* 4H-silicon carbide, titanium dopant on a carbon site, 4H polytype, C(h) site, +1 charge state, 1 unpaired electron, off-site Ti akin to an interstitial adjacent to a vacancy, no phonon–carrier scattering, directional average: r²SCAN + T-matrix and Boltzmann transport (remark: this method missed its lab check on dopants that give free carriers; the defect's scattering is probably a little low; leaves out scattering by the defect's spin or reorientation) lattice contribution to the thermal conductivity at 300 K with 1 × 10¹⁷ defects per cm³ 427 W/mK, phonon thermal conductivity at 300 K and a defect density of 1 × 10¹⁸ cm⁻³ 410 W/mK, lattice thermal conductivity at 300 K for a defect concentration of 1 × 10¹⁹ cm⁻³ 316 W/mK, lattice thermal conductivity (LTC) with 1 × 10^20 defects/cm^3 at T = 300 K 160 W/mK